Relaxed structures from a DFT study of the reaction N-H* + MgCp2 → N-Mg(C5H5)* + CpH (first ligand exchange) on α-cristobalite SiO2(101) with 4.9 NH2 per nm²

They can include metastable forms, forms that only their symmetry keeps from distorting, and reference structures, such as a clean host or a free molecule. Many lattices were held, and may come from another functional. Learned potentials proposed many of the starting structures, and made any amorphous part.

A slab (10 C, 34 H, 1 Mg, 8 N, 56 O and 32 Si atoms), relaxed in r2SCAN+rVV10 with the first 40 atoms held:
141
Lattice="12.8567 0 0 -2.0524 12.6918 0 0 0 25" pbc="T T F"
H 7.08 2.814 6
H 3.353 5.987 6
H -0.375 9.16 6
H 8.755 12.333 6
H 1.73 0.184 6.474
H 10.859 3.357 6.474
H 7.132 6.53 6.474
H 3.405 9.703 6.474
O 5.86 1.102 7.332
O 2.133 4.275 7.332
O 11.262 7.448 7.332
O 7.535 10.621 7.332
Si 6.589 2.542 7.355
Si 2.862 5.715 7.355
Si -0.866 8.888 7.355
Si 8.264 12.061 7.355
Si 2.254 0.295 7.843
O 9.267 0.518 7.774
Si 11.383 3.467 7.843
O 5.539 3.691 7.774
Si 7.656 6.64 7.843
O 1.812 6.864 7.774
Si 3.929 9.813 7.843
O 10.941 10.037 7.774
O 0 2.816 7.898
O 9.129 5.989 7.898
O 5.402 9.162 7.898
O 1.675 12.335 7.898
Si 5.232 0.017 8.345
O 2.383 1.84 8.29
Si 1.505 3.19 8.345
O 11.512 5.013 8.29
Si 10.634 6.363 8.345
O 7.785 8.186 8.29
Si 6.907 9.536 8.345
O 4.058 11.358 8.29
O 7.806 2.577 8.414
O 4.078 5.75 8.414
O 0.351 8.923 8.414
O 9.481 12.096 8.414
Si 9.102 1.721 8.848
Si 5.378 4.894 8.849
Si 1.65 8.068 8.848
O 10.411 2.671 8.867
O 6.683 5.846 8.867
O 2.955 9.02 8.867
Si 10.778 11.237 8.854
O -0.773 12.191 8.867
O 5.257 0.635 9.834
O 1.547 3.799 9.839
O 10.697 6.995 9.83
O 6.922 10.176 9.822
O 8.871 1.172 10.348
O 5.177 4.326 10.348
O 1.443 7.491 10.34
O 10.567 10.667 10.353
Si 4.661 0.396 11.311
O 0.18 2.085 11.3
Si 0.935 3.513 11.299
O 9.291 5.318 11.266
Si 10.071 6.739 11.289
O 5.545 8.511 11.321
Si 6.322 9.931 11.297
O 1.83 11.669 11.352
O -0.126 4.685 11.647
O 9.05 7.932 11.641
O 3.643 1.602 11.657
O 5.3 11.125 11.663
Si 9.447 1.33 11.849
Si 2.004 7.645 11.85
O 10.918 0.676 11.931
Si 5.727 4.5 11.858
Si -1.719 10.801 11.863
O 7.204 3.854 11.995
O 3.477 6.999 11.972
O -0.246 10.159 11.963
O 9.591 2.889 12.296
Si 8.729 4.257 12.349
O 5.848 6.05 12.305
O 2.11 9.189 12.316
O -1.605 12.353 12.322
O 5.857 0.433 12.397
Si 12.435 1.024 12.371
O 2.101 3.557 12.421
O 11.24 6.699 12.413
Si 4.99 7.427 12.391
O 7.538 9.947 12.358
Si 1.266 10.572 12.406
Si 3.44 2.726 12.813
Si -0.287 5.846 12.766
O 0.994 6.824 12.814
Si 8.823 9.064 12.794
Si 5.114 12.26 12.816
O 8.467 0.536 12.855
O 4.729 3.709 12.853
O 10.143 10.006 12.865
N 8.88 5.019 13.912
H 8.588 6.006 13.887
N 5.191 8.094 13.945
N 12.534 1.673 13.962
N 1.451 11.216 13.97
H 5.016 9.088 14.076
H 1.238 12.2 14.111
H -0.073 4.088 14.246
N 3.213 2.012 14.343
H 11.68 2.109 14.3
N -0.486 5.022 14.289
N 8.504 8.313 14.286
N 4.897 11.543 14.343
H 7.521 8.304 14.548
H 8.262 4.537 14.589
H 3.929 11.413 14.622
H -0.027 1.003 14.662
H 4.858 7.575 14.746
H 2.312 2.148 14.78
H 11.24 8.499 14.827
H 1.126 10.671 14.759
H 9.849 1.385 15.004
H 3.957 2.065 15.024
H 7.284 2.075 14.982
H -0.005 5.541 15.046
H 9.099 8.505 15.079
H 5.449 11.889 15.115
Mg 10.5 5.03 15.333
H 0.922 8.004 15.423
C 9.416 2.197 15.575
C 8.055 2.532 15.593
C 11.579 7.815 15.596
C 0.062 7.572 15.922
C 10.766 7.002 16.439
C 10.101 3.055 16.477
C 7.872 3.595 16.505
H 9.695 7.102 16.603
H 6.931 4.073 16.749
H 11.114 2.919 16.847
C 0.106 6.606 16.953
C 9.122 3.925 17.058
C 11.645 6.256 17.285
H 0.999 6.211 17.422
H 9.292 4.625 17.867
H 11.347 5.616 18.106

A slab (10 C, 34 H, 1 Mg, 8 N, 56 O and 32 Si atoms), relaxed in r2SCAN+rVV10 with the first 40 atoms held:
141
Lattice="12.8567 0 0 -2.0524 12.6918 0 0 0 25" pbc="T T F"
H 7.08 2.814 6
H 3.353 5.987 6
H -0.375 9.16 6
H 8.755 12.333 6
H 1.73 0.184 6.474
H 10.859 3.357 6.474
H 7.132 6.53 6.474
H 3.405 9.703 6.474
O 5.86 1.102 7.332
O 2.133 4.275 7.332
O 11.262 7.448 7.332
O 7.535 10.621 7.332
Si 6.589 2.542 7.355
Si 2.862 5.715 7.355
Si -0.866 8.888 7.355
Si 8.264 12.061 7.355
Si 2.254 0.295 7.843
O 9.267 0.518 7.774
Si 11.383 3.467 7.843
O 5.539 3.691 7.774
Si 7.656 6.64 7.843
O 1.812 6.864 7.774
Si 3.929 9.813 7.843
O 10.941 10.037 7.774
O 0 2.816 7.898
O 9.129 5.989 7.898
O 5.402 9.162 7.898
O 1.675 12.335 7.898
Si 5.232 0.017 8.345
O 2.383 1.84 8.29
Si 1.505 3.19 8.345
O 11.512 5.013 8.29
Si 10.634 6.363 8.345
O 7.785 8.186 8.29
Si 6.907 9.536 8.345
O 4.058 11.358 8.29
O 7.806 2.577 8.414
O 4.078 5.75 8.414
O 0.351 8.923 8.414
O 9.481 12.096 8.414
Si 5.378 4.895 8.847
Si 1.651 8.067 8.848
Si 10.778 11.24 8.843
Si 9.105 1.72 8.857
O 10.411 2.673 8.867
O 6.683 5.847 8.867
O 2.954 9.022 8.866
O -0.772 12.191 8.867
O 5.233 0.618 9.845
O 1.527 3.815 9.836
O 10.686 7.013 9.817
O 6.943 10.145 9.841
O 5.176 4.318 10.34
O 1.461 7.477 10.337
O 10.542 10.652 10.323
O 8.914 1.177 10.37
O 9.276 5.274 11.188
Si 10.024 6.705 11.244
Si 4.663 0.371 11.336
O 0.253 2.058 11.307
Si 0.936 3.52 11.306
O 5.508 8.526 11.338
Si 6.332 9.919 11.316
O 1.839 11.647 11.404
O 8.976 7.872 11.619
O 3.643 1.567 11.719
O -0.167 4.654 11.673
O 5.354 11.152 11.664
Si 5.73 4.502 11.847
Si -1.711 10.795 11.815
Si 9.472 1.338 11.883
Si 2.01 7.625 11.852
O -0.247 10.129 11.871
O 10.941 0.688 12.019
O 7.203 3.852 11.991
O 3.479 6.975 12.005
O 9.597 2.896 12.328
Si 8.73 4.26 12.338
O 5.873 6.054 12.279
O 2.113 9.165 12.319
O -1.59 12.336 12.277
O 5.874 0.427 12.402
Si 12.478 1.029 12.394
O 2.122 3.614 12.405
O 11.197 6.709 12.369
Si 4.995 7.418 12.406
O 7.525 9.885 12.417
Si 1.237 10.526 12.417
Si 3.432 2.744 12.811
O 4.715 3.736 12.84
Si -0.318 5.848 12.752
O 0.975 6.803 12.791
Si 8.853 9.026 12.755
O 10.139 9.994 12.797
Si 5.134 12.266 12.83
O 8.478 0.555 12.89
N -0.283 1.746 13.941
N 8.913 5.073 13.858
H -0.843 8.544 13.895
N 5.245 8.044 13.964
N 1.322 11.096 14.02
H 8.064 5.602 14.065
H 5.089 9.036 14.129
H 0.797 11.944 14.207
H 0.659 1.804 14.321
N 3.12 2.031 14.334
N -0.709 5.255 14.32
N 8.803 8.213 14.283
N 4.89 11.525 14.339
H 11.975 4.251 14.368
H 7.87 7.862 14.507
H 3.811 1.358 14.648
H 3.925 11.379 14.618
H 11.953 1.379 14.652
H 8.989 4.442 14.678
H 1.062 10.406 14.725
Mg 10.388 6.617 14.826
H 4.953 7.507 14.769
C -0.843 8.447 14.976
H 2.935 2.668 15.1
H -0.095 5.532 15.081
H 9.098 8.801 15.065
H 5.457 11.799 15.128
H 1.023 7.258 15.364
H 10.524 10.021 15.567
C 0.222 7.881 15.748
C 11.297 9.318 15.859
H 8.674 3.017 16.72
C 8.892 4.077 16.778
H 6.858 4.995 16.766
C 7.934 5.121 16.812
C 10.168 4.651 16.888
C 8.616 6.336 16.936
H 11.106 4.111 16.958
C 10.018 6.063 16.98
H 8.164 7.313 17.075
C 0.103 8.334 17.064
C -0.995 9.221 17.132
H 10.789 6.767 17.293
H 0.729 8.039 17.897
H -1.349 9.723 18.024

A slab (10 C, 34 H, 1 Mg, 8 N, 56 O and 32 Si atoms), relaxed in r2SCAN+rVV10 with the first 40 atoms held:
141
Lattice="12.8567 0 0 -2.0524 12.6918 0 0 0 25" pbc="T T F"
H 7.08 2.814 6
H 3.353 5.987 6
H -0.375 9.16 6
H 8.755 12.333 6
H 1.73 0.184 6.474
H 10.859 3.357 6.474
H 7.132 6.53 6.474
H 3.405 9.703 6.474
O 5.86 1.102 7.332
O 2.133 4.275 7.332
O 11.262 7.448 7.332
O 7.535 10.621 7.332
Si 6.589 2.542 7.355
Si 2.862 5.715 7.355
Si -0.866 8.888 7.355
Si 8.264 12.061 7.355
Si 2.254 0.294 7.843
O 9.266 0.518 7.774
Si 11.383 3.467 7.843
O 5.539 3.691 7.774
Si 7.656 6.64 7.843
O 1.812 6.864 7.774
Si 3.929 9.813 7.843
O 10.942 10.037 7.774
O 0 2.816 7.898
O 9.129 5.989 7.898
O 5.402 9.162 7.898
O 1.675 12.335 7.898
Si 5.232 0.017 8.345
O 2.383 1.84 8.29
Si 1.505 3.19 8.345
O 11.512 5.013 8.29
Si 10.634 6.363 8.345
O 7.785 8.186 8.29
Si 6.907 9.536 8.345
O 4.058 11.358 8.29
O 7.806 2.577 8.414
O 4.078 5.75 8.414
O 0.351 8.923 8.414
O 9.48 12.096 8.414
Si 9.101 1.72 8.85
Si 1.653 8.069 8.847
O 10.41 2.67 8.869
Si 5.378 4.892 8.852
O 6.682 5.846 8.868
O 2.956 9.022 8.868
Si 10.779 11.239 8.852
O -0.774 12.195 8.868
O 5.269 0.654 9.824
O 1.522 3.813 9.836
O 10.683 6.984 9.835
O 6.936 10.175 9.821
O 8.868 1.161 10.347
O 5.177 4.317 10.349
O 1.462 7.497 10.346
O 10.584 10.662 10.348
Si 4.662 0.42 11.295
Si 0.939 3.574 11.316
O 9.3 5.336 11.336
Si 10.057 6.766 11.303
O 5.55 8.521 11.322
Si 6.329 9.941 11.294
O 1.813 11.704 11.318
O 0.137 2.171 11.361
O 3.636 1.623 11.63
O 9.039 7.97 11.629
O 5.305 11.143 11.632
O -0.071 4.782 11.694
Si 9.448 1.31 11.847
Si 2.036 7.698 11.845
O 10.921 0.653 11.916
Si 5.746 4.49 11.855
Si -1.71 10.819 11.857
O 7.22 3.841 11.98
O 3.491 7.023 12.001
O -0.236 10.175 11.99
O 9.589 2.859 12.313
O 5.861 6.044 12.284
O 2.155 9.249 12.272
O -1.593 12.38 12.287
O 5.853 0.437 12.385
Si 12.429 1.036 12.37
O 2.138 3.604 12.397
Si 8.739 4.243 12.393
O 11.245 6.792 12.412
Si 5.022 7.426 12.396
O 7.534 9.972 12.368
Si 1.282 10.611 12.388
Si 3.456 2.735 12.8
Si -0.276 5.966 12.78
O 1.001 6.946 12.844
Si 8.826 9.091 12.798
Si 5.106 12.257 12.8
O 8.467 0.527 12.867
O 4.75 3.706 12.864
O 10.144 10.041 12.86
N 1.493 11.261 13.947
N 12.554 1.624 13.98
N 8.959 4.907 13.954
N 5.27 8.067 13.951
H 8.733 5.897 14.057
H 5.055 9.049 14.113
H 1.359 12.26 14.087
H 11.891 2.353 14.217
N 3.228 1.973 14.309
H 2.635 5.299 14.314
N 8.549 8.351 14.295
N 4.861 11.513 14.31
N -0.482 5.307 14.386
H 2.249 1.838 14.547
H 0.05 4.444 14.492
H 11.383 5.094 14.53
H 7.573 8.268 14.563
H -1.291 8.629 14.621
H 3.89 11.409 14.59
H 12.501 0.909 14.697
H 8.57 4.396 14.737
H 4.996 7.506 14.748
H 1.126 10.744 14.735
H 3.708 2.381 15.101
H 9.158 8.528 15.083
H 5.451 11.759 15.09
C 2.465 5.495 15.365
H 3.06 7.639 15.563
C -1.192 8.279 15.642
H 10.149 6.645 15.771
C 2.695 6.729 16.023
H 1.641 3.566 16.127
Mg 0.333 6.497 16.101
C 1.933 4.593 16.314
C 10.912 7.242 16.253
H 0.417 9.588 16.488
C -0.297 8.784 16.62
C 2.332 6.576 17.384
C 1.841 5.263 17.561
C 11.355 7.1 17.589
C -0.493 8.063 17.817
H 2.398 7.338 18.147
H 10.968 6.399 18.317
H 1.486 4.836 18.49
H 0.048 8.207 18.741

A slab (5 C, 28 H, 1 Mg, 8 N, 56 O and 32 Si atoms), relaxed in r2SCAN+rVV10 with the first 40 atoms held:
130
Lattice="12.8567 0 0 -2.0524 12.6918 0 0 0 25" pbc="T T F"
H 7.08 2.814 6
H 3.353 5.987 6
H -0.375 9.16 6
H 8.755 12.333 6
H 1.73 0.184 6.474
H 10.859 3.357 6.474
H 7.132 6.53 6.474
H 3.405 9.703 6.474
O 5.86 1.102 7.332
O 2.133 4.275 7.332
O 11.262 7.448 7.332
O 7.535 10.621 7.332
Si 6.589 2.542 7.355
Si 2.862 5.715 7.355
Si -0.866 8.888 7.355
Si 8.264 12.061 7.355
Si 2.254 0.295 7.843
O 9.267 0.518 7.774
Si 11.383 3.467 7.843
O 5.539 3.691 7.774
Si 7.656 6.64 7.843
O 1.812 6.864 7.774
Si 3.929 9.813 7.843
O 10.941 10.037 7.774
O 0 2.816 7.898
O 9.129 5.989 7.898
O 5.402 9.162 7.898
O 1.675 12.335 7.898
Si 5.232 0.017 8.345
O 2.383 1.84 8.29
Si 1.505 3.19 8.345
O 11.512 5.013 8.29
Si 10.634 6.363 8.345
O 7.785 8.186 8.29
Si 6.907 9.536 8.345
O 4.058 11.358 8.29
O 7.806 2.577 8.414
O 4.078 5.75 8.414
O 0.351 8.923 8.414
O 9.481 12.096 8.414
Si 9.103 1.723 8.841
Si 5.379 4.895 8.844
O 10.41 2.671 8.87
O 6.684 5.847 8.867
Si 1.649 8.063 8.858
O 2.954 9.019 8.865
Si 10.778 11.238 8.851
O -0.773 12.191 8.868
O 5.259 0.638 9.836
O 1.551 3.823 9.829
O 10.671 6.99 9.825
O 6.937 10.168 9.828
O 8.865 1.166 10.339
O 5.2 4.305 10.336
O 1.447 7.486 10.351
O 10.551 10.68 10.35
Si 4.676 0.355 11.311
O 0.214 2.1 11.262
Si 0.932 3.56 11.294
Si 10.123 6.751 11.319
O 5.579 8.476 11.312
Si 6.351 9.897 11.305
O 1.862 11.621 11.316
O 9.352 5.31 11.353
O 3.644 1.53 11.71
O -0.128 4.708 11.66
O 9.058 7.918 11.66
O 5.314 11.078 11.68
Si 9.464 1.272 11.829
Si 5.741 4.48 11.847
O 10.934 0.618 11.887
Si 1.996 7.607 11.873
O -0.245 10.171 11.916
Si -1.718 10.817 11.852
O 7.226 3.829 12.003
O 3.489 6.987 11.963
Si 12.437 1.043 12.306
O 9.636 2.833 12.306
O 5.861 6.023 12.3
O 2.109 9.162 12.332
O -1.599 12.372 12.314
O 5.87 0.389 12.4
O 2.119 3.56 12.4
Si 8.749 4.215 12.358
O 11.324 6.782 12.378
Si 5.002 7.403 12.381
O 7.556 9.918 12.381
Si 1.268 10.541 12.372
O 8.475 0.503 12.836
Si 3.434 2.709 12.8
O 4.736 3.682 12.824
Si 8.863 9.052 12.809
Si 5.126 12.22 12.82
Si -0.291 5.812 12.878
O 1.021 6.797 12.863
O 10.159 10.026 12.867
N 12.37 1.844 13.84
N 5.215 8.064 13.937
N 1.417 11.21 13.941
N 9.038 4.722 13.989
H 0.398 2.29 14.082
H 9.179 5.724 14.127
H 5.071 9.063 14.066
H 0.958 12.106 14.084
N 3.142 2.013 14.334
N -0.588 4.98 14.281
N 8.642 8.311 14.328
Mg 10.967 3.447 14.383
N 4.919 11.536 14.362
H 12.116 1.226 14.626
H 7.669 8.145 14.571
H 8.351 4.409 14.668
H 4.84 7.56 14.73
H 1.185 10.597 14.712
H 3.958 11.424 14.665
H 3.92 1.516 14.751
H 2.74 2.625 15.034
H 8.541 2.056 15.082
H -0.513 5.527 15.133
H 9.142 8.696 15.117
H 5.512 11.846 15.119
H 7.808 12.422 15.065
C 10.13 0.61 15.637
C 9.481 1.859 15.587
C 10.198 2.755 16.443
C 11.235 0.722 16.507
H 9.886 12.623 16.744
H 9.868 3.741 16.761
C 11.287 2.039 16.994
H 12.015 2.438 17.689

A slab (5 C, 28 H, 1 Mg, 8 N, 56 O and 32 Si atoms), relaxed in r2SCAN+rVV10 with the first 40 atoms held:
130
Lattice="12.8567 0 0 -2.0524 12.6918 0 0 0 25" pbc="T T F"
H 7.08 2.814 6
H 3.353 5.987 6
H -0.375 9.16 6
H 8.755 12.333 6
H 1.73 0.184 6.474
H 10.859 3.357 6.474
H 7.132 6.53 6.474
H 3.405 9.703 6.474
O 5.86 1.102 7.332
O 2.133 4.275 7.332
O 11.262 7.448 7.332
O 7.535 10.621 7.332
Si 6.589 2.542 7.355
Si 2.862 5.715 7.355
Si -0.866 8.888 7.355
Si 8.264 12.061 7.355
Si 2.254 0.295 7.843
O 9.267 0.518 7.774
Si 11.383 3.467 7.843
O 5.539 3.691 7.774
Si 7.656 6.64 7.843
O 1.812 6.864 7.774
Si 3.929 9.813 7.843
O 10.941 10.037 7.774
O 0 2.816 7.898
O 9.129 5.989 7.898
O 5.402 9.162 7.898
O 1.675 12.335 7.898
Si 5.232 0.017 8.345
O 2.383 1.84 8.29
Si 1.505 3.19 8.345
O 11.512 5.013 8.29
Si 10.634 6.363 8.345
O 7.785 8.186 8.29
Si 6.907 9.536 8.345
O 4.058 11.358 8.29
O 7.806 2.577 8.414
O 4.078 5.75 8.414
O 0.351 8.923 8.414
O 9.481 12.096 8.414
Si 1.652 8.069 8.846
Si 10.78 11.242 8.843
Si 9.099 1.719 8.851
O 10.411 2.666 8.866
Si 5.382 4.889 8.859
O 6.68 5.853 8.863
O 2.955 9.021 8.867
O -0.774 12.196 8.867
O 5.255 0.649 9.827
O 1.503 3.807 9.84
O 10.704 6.982 9.836
O 6.933 10.16 9.832
O 8.847 1.147 10.336
O 1.447 7.504 10.347
O 10.578 10.66 10.332
O 5.225 4.31 10.359
Si 4.642 0.448 11.301
Si 0.9 3.581 11.316
O 9.283 5.294 11.281
Si 9.996 6.728 11.255
O 5.481 8.551 11.323
Si 6.297 9.948 11.297
O 1.774 11.742 11.345
O 0.096 2.184 11.378
O 3.641 1.674 11.626
O 8.988 7.953 11.555
O 5.304 11.173 11.627
O -0.124 4.802 11.658
Si 9.429 1.333 11.834
Si -1.723 10.838 11.838
O 10.893 0.64 11.893
Si 5.766 4.511 11.881
Si 1.999 7.717 11.852
O 3.442 7.031 12.033
O -0.26 10.182 11.987
O 7.226 3.877 12.105
O 9.596 2.874 12.266
O 5.833 6.081 12.262
O 2.127 9.269 12.273
O -1.603 12.396 12.269
O 5.832 0.453 12.394
Si 12.386 1.034 12.372
O 2.091 3.626 12.406
O 11.141 6.776 12.448
Si 4.978 7.444 12.398
O 7.492 9.934 12.396
Si 1.251 10.63 12.399
Si 8.772 4.285 12.486
Si 8.824 9.077 12.718
Si 3.427 2.784 12.796
Si -0.313 5.964 12.757
O 0.929 6.981 12.837
O 10.1 10.062 12.81
Si 5.096 12.285 12.799
O 8.45 0.556 12.868
O 4.718 3.756 12.867
N 12.47 1.577 13.999
N 9.079 5.01 13.955
N 5.238 8.086 13.95
N 1.446 11.264 13.967
H 5.08 9.078 14.109
H 1.252 12.254 14.106
N 8.745 8.218 14.21
N 3.17 2.04 14.308
H 11.682 2.142 14.297
N -0.63 5.382 14.346
H 7.825 7.791 14.335
N 4.854 11.529 14.305
H 11.862 4.438 14.397
Mg 10.195 6.609 14.514
H 3.885 11.417 14.585
H 12.593 0.835 14.678
H 2.223 2.067 14.665
H 8.619 4.538 14.729
H 4.971 7.549 14.763
H 1.104 10.727 14.754
H 3.845 2.172 15.045
H 0.108 5.496 15.03
H 8.953 8.785 15.045
H 5.44 11.781 15.086
H -0.279 7.915 15.3
H -1.467 10.295 15.488
C -1.202 8.121 15.833
C 11.073 9.389 15.993
C 10.901 7.196 16.632
H 11.199 6.182 16.888
C 9.977 9.27 16.872
H 9.32 10.075 17.183
C 9.868 7.926 17.264
H 9.136 7.516 17.948

A slab (5 C, 28 H, 1 Mg, 8 N, 56 O and 32 Si atoms), relaxed in r2SCAN+rVV10 with the first 40 atoms held:
130
Lattice="12.8567 0 0 -2.0524 12.6918 0 0 0 25" pbc="T T F"
H 7.08 2.814 6
H 3.353 5.987 6
H -0.375 9.16 6
H 8.755 12.333 6
H 1.73 0.184 6.474
H 10.859 3.357 6.474
H 7.132 6.53 6.474
H 3.405 9.703 6.474
O 5.86 1.102 7.332
O 2.133 4.275 7.332
O 11.262 7.448 7.332
O 7.535 10.621 7.332
Si 6.589 2.542 7.355
Si 2.862 5.715 7.355
Si -0.866 8.888 7.355
Si 8.264 12.061 7.355
Si 2.254 0.295 7.843
O 9.267 0.518 7.774
Si 11.383 3.467 7.843
O 5.539 3.691 7.774
Si 7.656 6.64 7.843
O 1.812 6.864 7.774
Si 3.929 9.813 7.843
O 10.941 10.037 7.774
O 0 2.816 7.898
O 9.129 5.989 7.898
O 5.402 9.162 7.898
O 1.675 12.335 7.898
Si 5.232 0.017 8.345
O 2.383 1.84 8.29
Si 1.505 3.19 8.345
O 11.512 5.013 8.29
Si 10.634 6.363 8.345
O 7.785 8.186 8.29
Si 6.907 9.536 8.345
O 4.058 11.358 8.29
O 7.806 2.577 8.414
O 4.078 5.75 8.414
O 0.351 8.923 8.414
O 9.481 12.096 8.414
Si 5.374 4.894 8.847
Si 10.779 11.237 8.85
Si 9.106 1.722 8.854
O 10.409 2.674 8.867
O 6.683 5.843 8.869
Si 1.647 8.063 8.858
O 2.955 9.017 8.866
O -0.773 12.191 8.868
O 5.26 0.647 9.828
O 1.547 3.831 9.82
O 10.702 7.011 9.818
O 6.925 10.156 9.833
O 5.145 4.326 10.343
O 10.562 10.655 10.341
O 8.912 1.187 10.371
O 1.433 7.492 10.352
O 9.259 5.334 11.21
Si 4.652 0.411 11.301
O 0.156 2.167 11.292
Si 0.918 3.601 11.284
Si 10.066 6.751 11.268
O 5.492 8.534 11.341
Si 6.311 9.932 11.305
O 1.834 11.678 11.336
O 3.622 1.61 11.635
O -0.106 4.796 11.613
O 9.025 7.942 11.6
O 5.327 11.164 11.65
Si -1.732 10.823 11.848
Si 9.459 1.358 11.885
Si 5.676 4.51 11.855
Si 1.944 7.64 11.883
O 10.931 0.732 12.046
O 7.16 3.868 11.984
O 3.426 6.999 12.021
O -0.257 10.191 11.975
O 9.549 2.927 12.331
Si 8.68 4.293 12.29
O 5.803 6.059 12.301
O 2.087 9.197 12.315
O -1.632 12.378 12.277
O 5.853 0.454 12.383
Si 12.483 1.092 12.379
O 2.109 3.605 12.381
O 11.182 6.7 12.421
Si 4.942 7.437 12.403
O 7.512 9.919 12.388
Si 1.264 10.589 12.396
Si 3.409 2.731 12.794
Si 8.83 9.057 12.767
O 10.128 10.024 12.849
Si 5.109 12.286 12.806
O 8.455 0.576 12.885
O 4.708 3.708 12.869
Si -0.349 5.837 12.866
O 0.927 6.866 12.871
H 8.832 6.082 13.845
N -0.065 1.746 13.924
N 8.84 5.051 13.867
H -0.228 2.746 14.048
N 5.179 8.091 13.962
N 1.479 11.253 13.952
H 5.024 9.091 14.082
H 1.302 12.248 14.081
N 3.177 1.983 14.307
N -0.67 5.067 14.315
N 8.591 8.265 14.267
N 4.865 11.545 14.321
H 8.069 4.785 14.476
H 2.2 1.852 14.556
H 7.616 8.223 14.555
H 3.889 11.427 14.578
H 12.444 1.243 14.729
H 4.785 7.592 14.749
H 1.13 10.733 14.747
H 0.138 4.983 14.924
Mg 10.49 4.335 15.038
H 9.183 8.529 15.042
H 3.725 2.288 15.097
H 5.415 11.855 15.109
H 10.17 1.278 15.32
H 7.897 2.62 15.665
C 10.055 2.161 15.936
C 8.846 2.87 16.126
C 11.06 2.798 16.71
H 12.095 2.492 16.8
C 9.102 3.954 16.996
H 8.377 4.681 17.342
C 10.473 3.912 17.358
H 10.974 4.594 18.032

A slab (5 C, 28 H, 1 Mg, 8 N, 56 O and 32 Si atoms), relaxed in r2SCAN+rVV10 with the first 40 atoms held:
130
Lattice="12.8567 0 0 -2.0524 12.6918 0 0 0 25" pbc="T T F"
H 7.08 2.814 6
H 3.353 5.987 6
H -0.375 9.16 6
H 8.755 12.333 6
H 1.73 0.184 6.474
H 10.859 3.357 6.474
H 7.132 6.53 6.474
H 3.405 9.703 6.474
O 5.86 1.102 7.332
O 2.133 4.275 7.332
O 11.262 7.448 7.332
O 7.535 10.621 7.332
Si 6.589 2.542 7.355
Si 2.862 5.715 7.355
Si -0.866 8.888 7.355
Si 8.264 12.061 7.355
Si 2.254 0.294 7.843
O 9.266 0.518 7.774
Si 11.383 3.467 7.843
O 5.539 3.691 7.774
Si 7.656 6.64 7.843
O 1.812 6.864 7.774
Si 3.929 9.813 7.843
O 10.942 10.037 7.774
O 0 2.816 7.898
O 9.129 5.989 7.898
O 5.402 9.162 7.898
O 1.675 12.335 7.898
Si 5.232 0.017 8.345
O 2.383 1.84 8.29
Si 1.505 3.19 8.345
O 11.512 5.013 8.29
Si 10.634 6.363 8.345
O 7.785 8.186 8.29
Si 6.907 9.536 8.345
O 4.058 11.358 8.29
O 7.806 2.577 8.414
O 4.078 5.75 8.414
O 0.351 8.923 8.414
O 9.48 12.096 8.414
Si 5.374 4.894 8.848
Si 9.105 1.721 8.853
O 10.41 2.673 8.869
O 6.683 5.843 8.87
Si 1.648 8.064 8.857
O 2.955 9.018 8.867
Si 10.779 11.238 8.851
O -0.773 12.192 8.869
O 5.262 0.649 9.827
O 1.546 3.828 9.822
O 10.699 7.007 9.82
O 6.932 10.158 9.833
O 5.152 4.327 10.346
O 10.563 10.662 10.345
O 8.9 1.184 10.367
O 1.434 7.493 10.351
O 9.277 5.328 11.235
Si 4.654 0.414 11.3
O 0.156 2.171 11.305
Si 0.92 3.604 11.289
Si 10.073 6.751 11.276
O 5.506 8.528 11.335
Si 6.317 9.929 11.303
O 1.83 11.684 11.335
O 3.628 1.615 11.638
O -0.098 4.804 11.616
O 9.027 7.938 11.605
O 5.326 11.156 11.647
Si 9.457 1.345 11.879
Si 5.686 4.509 11.857
Si 1.956 7.647 11.877
Si -1.731 10.829 11.853
O 10.929 0.714 12.016
O 7.169 3.868 11.989
O 3.437 7.004 12.01
O -0.255 10.195 11.978
O 9.551 2.909 12.336
Si 8.693 4.28 12.304
O 5.812 6.058 12.305
O 2.097 9.205 12.307
O -1.632 12.382 12.291
O 5.856 0.45 12.382
Si 12.47 1.091 12.382
O 2.112 3.609 12.384
O 11.197 6.718 12.422
Si 4.952 7.436 12.399
O 7.515 9.92 12.391
Si 1.267 10.592 12.393
Si 3.413 2.737 12.796
Si 8.833 9.056 12.771
Si 5.109 12.277 12.804
O 8.459 0.56 12.884
O 4.715 3.708 12.872
Si -0.335 5.852 12.864
O 0.945 6.876 12.871
O 10.131 10.024 12.852
N -0.126 1.752 13.933
N 8.845 5.028 13.888
H 8.796 6.057 13.862
H -0.281 2.755 14.047
N 5.182 8.093 13.959
N 1.484 11.25 13.953
H 5.019 9.091 14.078
H 1.287 12.24 14.086
N 3.171 1.993 14.309
N -0.647 5.096 14.32
N 8.594 8.266 14.272
N 4.859 11.534 14.317
H 8.082 4.735 14.497
H 2.196 1.877 14.571
H 7.621 8.232 14.566
H 3.882 11.422 14.574
H 12.36 1.257 14.732
H 4.789 7.59 14.744
H 1.145 10.719 14.743
H 0.168 5.001 14.917
H 9.193 8.527 15.042
H 3.74 2.269 15.095
Mg 10.519 4.451 15.112
H 5.415 11.829 15.105
H 10.047 1.443 15.64
H 7.916 2.977 16.128
C 10.057 2.372 16.196
C 8.929 3.186 16.453
H 12.195 2.599 16.819
C 11.181 2.977 16.818
C 9.354 4.305 17.208
C 10.748 4.172 17.438
H 8.723 5.104 17.577
H 11.369 4.857 18
